At the RPBE on r2SCAN geometries level, one impact of a neutral 50 eV Ne atom on clean Si(100) surface with the p(2×2) buckled-dimer reconstruction (incident along the normal, on a line that passes 1.79 Å from Si at the top and 0.84 Å from Si 1.4 Å below the top, slab at 0 K, at the moment of the greatest force on the projectile) (remark: not checked against measurements; one trajectory, not a mean) shows a PE vs. resting slab + distant projectile of 15.32 eV.

At the RPBE on r2SCAN geometries level, one impact of a neutral 25 eV Ar atom on α-quartz SiO2(0001) with 9.7 geminal silanols per nm², after adding 5.6 HF per nm² (incident along the normal, aimed at a point 0.1 Å from the highest Si atom, on a line that passes 0.63 Å from O 3.1 Å above the top and 0.63 Å from H 2.6 Å above the top, slab at 0 K, at the moment of the greatest force on the projectile) (remark: not checked against measurements; one trajectory, not a mean) shows a PE vs. resting slab + distant projectile of 7.27 eV.

According to r2SCAN+rVV10 on r2SCAN geometries, one impact of a neutral 25 eV H atom on isolated h-BN monolayer (incident along the normal, aimed at a point 0.1 Å from the highest B atom, on a line that passes 0.10 Å from B at the top and 1.38 Å from N at the top, slab at 0 K, at the moment of the greatest force on the projectile) (remark: not checked against measurements; one trajectory, not a mean) has a PE vs. resting slab + distant projectile of 22.76 eV.

At the DFT (r2SCAN) level, one impact of a neutral 50 eV Ar atom on F-bearing amorphous Al$_{2}$O$_{3}$, rearranged (incident along the normal, aimed at a point 0.1 Å from the highest Al atom, on a line that passes 0.84 Å from F 1.3 Å above the top and 0.10 Å from Al at the top, slab at 0 K, at the moment of the greatest force on the projectile) (remark: not checked against measurements; one trajectory, not a mean; a learned potential made the glass) shows a PE vs. resting slab + distant projectile of 11.63 eV.

According to PBEsol on r2SCAN geometries, one impact of a neutral 25 eV Cl atom on reconstructed bare β-Si$_{3}$N$_{4}$(0001) (incident along the normal, aimed at a point 0.1 Å from the highest Si atom, on a line that passes 0.10 Å from Si 0.6 Å below the top and 1.66 Å from N at the top, slab at 0 K, at the moment of the greatest force on the projectile) (remark: not checked against measurements; one trajectory, not a mean) has a PE vs. resting slab + distant projectile of 13.35 eV.

According to DFT (r2SCAN), one impact of a neutral 15 eV Ar atom on surface-chlorinated monoclinic HfO$_{2}$($\bar{1}$11), Cl coverage 2.3 terminal + 6.9 bridging per nm² (incident along the normal, aimed at a point 0.1 Å from the highest atom, which is Cl, on a line that passes 0.07 Å from Cl 2.1 Å above the top and 0.70 Å from Hf 0.2 Å below the top, slab at 0 K, at the moment of the greatest force on the projectile) (remark: not checked against measurements; one trajectory, not a mean) has a PE vs. resting slab + distant projectile of 7.93 eV.

According to RPBE on r2SCAN geometries, one impact of a neutral 25 eV Ar atom on monolayer WSe$_{2}$ (incident along the normal, aimed at a point 0.1 Å from the highest atom, which is Se, on a line that passes 0.10 Å from Se at the top and 1.81 Å from W 1.7 Å below the top, slab at 0 K, at the moment of the greatest force on the projectile) (remark: not checked against measurements; one trajectory, not a mean) has a PE vs. resting slab + distant projectile of 17.77 eV.

At the RPBE on r2SCAN geometries level, one impact of a neutral 75 eV Ar atom on clean Mo(110) surface (incident along the normal, aimed at a point 0.1 Å from the middle of the widest gap between the top atoms, on a line that passes 1.56 Å from Mo at the top and 1.72 Å from Mo at the top, slab at 0 K, at the moment of the greatest force on the projectile) (remark: not checked against measurements; one trajectory, not a mean) shows a PE vs. resting slab + distant projectile of 45.95 eV.